WC gives Na3Ag2AuF6 (C2/m) a calculated minimum direct energy gap of 1.976 eV.
PBEsol predicts that Mg$_{2}$Hg$_{2}$Se$_{3}$Te (P-4m2) (biaxial ε$_{∥}$ = +0.8%, (100) plane) (remark: doubtful: the gap is so narrow that the bands may be crossed or inverted) has a calculated minimum direct energy gap of 0.131 eV.
evGW0@r2SCAN predicts that Mg$_{3}$S$_{2}$Se (Immm) has a calculated minimum direct energy gap of 3.921 eV.
PBE0 gives GaAl4As2P3 (I-4m2) a calculated minimum direct energy gap of 2.846 eV.
HSE06 gives Ga2SiSe (I-42d) (+1% biaxial strain in the (100) plane) a calculated minimum direct energy gap of 1.720 eV.
RS-DDH gives TaInO$_{4}$ (C2/m) a calculated minimum direct energy gap of 6.522 eV.
LMBJ predicts that Cd4SSeTe2 (P-42m) (+2.25% shear strain between [001] and [100]) has a calculated minimum direct energy gap of 1.634 eV.
HSE06 predicts that Bi$_{4}$MgO$_{8}$ (P-1) (biaxial ε$_{∥}$ = +1%, (001) plane) has a calculated minimum direct energy gap of 2.096 eV, an elastic strain energy of 1.529 meV per atom and a mean in-plane normal stress in the tension-positive convention of 1.598 GPa.
HSE06 predicts that Al$_{3}$AsSb$_{2}$ (I-4m2) (biaxial ε$_{∥}$ = -3.6%, (001) plane) has a calculated minimum direct energy gap of 1.604 eV.
r2SCAN gives ZnSiSb$_{2}$ (I-42d) (biaxial ε$_{∥}$ = +0.5%, (100) plane) a calculated minimum direct energy gap of 0.922 eV.
HSE06 gives CdSe (Fm-3m) a calculated minimum direct energy gap of 1.791 eV. In the lab, CdSe (hexagonal, P63mc) shows a band gap of 1.8 eV.
TASK gives PbZn4S3Se2 (C2/m) a calculated minimum direct energy gap of 1.383 eV.